Simulation summary

We ran PBE on a (110)-oriented surface of tetra-auricupride (AuCu) (film thickness 4.0 Å) and found that its work function is 5.00 eV. We ran PBE on the (010) surface of Ta2AsP [Imm2] (8.5 Å film) and found that its work function is 4.44 eV.